NiSeS, 2D form; r²SCAN (remark: doubtful); height between the outermost atoms: 7.304 Å
monoclinic AgBO2 (C2/c), (001) surface, t_film = 9.5 Å; r²SCAN; electron affinity: 4.3 eV
cubic Ti4Ni3PtGe4 (P-43m); HISS; volume: 15 Å³ per atom
tetragonal Lu2BiO2 (I4/mmm), (101) surface, t_film = 10.9 Å; r²SCAN (remark: doubtful); density of states within about 0.2 eV of the Fermi level: 0.081 states/eV per atom
Pd2AuCu2 (C2/m); r2SCAN+SOC; density of states within about 0.2 eV of the Fermi level: 0.322 states/eV per atom
cubic TiCo4Au (F-43m), point defect Cu_Au, substitution level 1/4; MS0 (remark: doubtful: it includes the strain energy of another functional's geometry); substitution energy: 0.7 eV
elpasolite Cs2NaSbCl6, neutral point defect Na_i, simulation box of 30 atoms; HSE06; calculated widest gap near the Fermi level: 1.875 eV; calculated gap between filled and empty levels: 1.690 eV; net spin moment of the cell: 1 μB; largest spin moment on one atom: 0.377 μB
spinel FeV2O4, point defect Mn_V, substitution level 1/8; BEEF-vdW; density of states within about 0.4 eV of the Fermi level: 0.670 states/eV per atom; spin polarisation near the Fermi level: 95.63 %; net spin moment of the cell: 2 μB; largest spin moment on one atom: 4.041 μB